Computed values

At the BLYP level, the (100) Y2Zn2Al surface (P4/mbm) (t_film = 13.8 Å) shows a workfunction of 2.69 eV.
According to r2SCAN meta-GGA, the (101) Hf5RhSb2 surface (I4/mcm) (t_film = 7.3 Å) has a mean density of states in a window of roughly ±0.2 eV centred on E_F of 0.877 states/eV per atom.
According to BEEF-vdW, the Si_Ga defect in Nb3GaC2 (P63/mmc) (1 out of 8) (remark: doubtful: it includes the strain energy of another functional's geometry) has a substitution energy E_sub of 0.19 eV.
At the GGA-PBEsol level, Cr3Si-type Ta3Pt shows a mean density of states in a window of roughly ±0.4 eV centred on E_F of 0.994 states/eV per atom.
At the rSCAN level, In3Se4 (Fd-3m) (remark: doubtful: it includes the strain energy of another functional's geometry) shows a ΔE_f of -0.61 eV atom⁻¹.
According to HSE06+D3, an ultrathin sheet of ordered In0.5Ga0.5Se0.5Te0.5 (P63mc) (1-layer) has a theoretical smallest direct gap of 2.486 eV.
According to GGA-PBEsol, the neutral Fe_Co defect (8-fold site) in Fe2Co3 (I4/mmm) (25-site supercell) has a mean outward displacement of first-shell atoms from the defect site of -0.004 Å and a maximum host-atom displacement of 0.009 Å.
At the HSE06 hybrid DFT level, Pb3CdTe4 (R-3m) shows a theoretical smallest direct gap of 1.195 eV.